Calculated properties

Formula	Space group	System	Functional	Remark	Result
Ti₃Pd	No. 223	-	r2SCAN+SOC	doubtful: the average over energy may be far from the value at the Fermi level itself, and can even change the other way	electronic DOS in a window of about ±0.2 eV centered on the Fermi energy 1.270 states/eV per atom
Sc₂VC₂	No. 15	-	optB88-vdW	-	electronic DOS in a window of about ±0.2 eV centered on the Fermi energy 0.550 states/eV per atom
Pd₂AgGa	No. 139	-	MS2	-	electronic DOS in a window of about ±0.2 eV centered on the Fermi energy 0.248 states/eV per atom; average Fermi velocity 10.13 10⁵ m/s
CaAlLaGa	No. 216	lattice fixed to that of CaMgLaGa	r²SCAN	-	electronic DOS in a window of about ±0.2 eV centered on the Fermi energy 0.664 states/eV per atom; average Fermi velocity 5.209 10⁵ m/s; intraband plasma frequency ωp (isotropic average) 4.500 eV; ⟨ρλ⟩ (orientational average) 15.17 10⁻¹⁶ Ω m²
Lu₃HfPd₄	No. 8	uniaxial strain ε = +1.6% along [001]	PBEsol	-	electronic DOS in a window of about ±0.2 eV centered on the Fermi energy 0.585 states/eV per atom; strain energy 1.519 meV/atom; uniaxial stress (tension positive) 1.443 GPa
ScRhPdCd	F-43m	-	HSE06	-	electronic DOS in a window of about ±0.2 eV centered on the Fermi energy 0.459 states/eV per atom; average Fermi velocity 4.525 10⁵ m/s
BaSnN	P42/mmc	-	MS-B86bl	-	electronic DOS in a window of about ±0.2 eV centered on the Fermi energy 0.544 states/eV per atom
Zr₃RhIn₃Ge₂	No. 189	-	HSEsol+SOC	-	electronic DOS in a window of about ±0.2 eV centered on the Fermi energy 0.565 states/eV per atom
Ca2MgPd2	Immm	+0.8% biaxial strain in the (001) plane	PBEsol	-	electronic DOS in a window of about ±0.2 eV centered on the Fermi energy 0.420 states/eV per atom; strain energy 1.104 meV/atom; half-trace of the in-plane stress tensor (compression negative) 0.967 GPa
NbPd6Sn	P4/mmm	-	rMS-RPBEl	-	electronic DOS in a window of about ±0.2 eV centered on the Fermi energy 0.531 states/eV per atom
InAu₂Sb	No. 6	-	rev-vdW-DF2	-	electronic DOS in a window of about ±0.2 eV centered on the Fermi energy 0.409 states/eV per atom; average Fermi velocity 8.716 10⁵ m/s
V₃CuN	No. 221	-	PBEsol+SOC	-	electronic DOS in a window of about ±0.2 eV centered on the Fermi energy 1.047 states/eV per atom
Ni3AgN	Pm-3m	+1.5% biaxial strain in the (001) plane	HSE06	-	electronic DOS in a window of about ±0.2 eV centered on the Fermi energy 0.212 states/eV per atom; electron spin polarization in an energy window around EF 6.44 %; maximum local spin moment 0.575 μ_B; strain energy 1.534 meV/atom; half-trace of the in-plane stress tensor (compression negative) 2.877 GPa
LaAg2Al2	I4/mmm	+3% uniaxial strain along [110], other dimensions held	r2SCAN+D3(BJ)+SOC	-	electronic DOS in a window of about ±0.2 eV centered on the Fermi energy 0.543 states/eV per atom; strain energy 6.499 meV/atom; uniaxial stress (tension positive) 3.179 GPa
V₂BC	No. 38	lattice fixed to that of Ti₂BC	N12	-	electronic DOS in a window of about ±0.2 eV centered on the Fermi energy 0.631 states/eV per atom; average Fermi velocity 3.299 10⁵ m/s
BaAg₂Si₂	No. 139	biaxially strained by -2% in the (110) plane	PBEsol	-	electronic DOS in a window of about ±0.2 eV centered on the Fermi energy 0.371 states/eV per atom; strain energy 7.197 meV/atom; half-trace of the in-plane stress tensor (compression negative) -2.845 GPa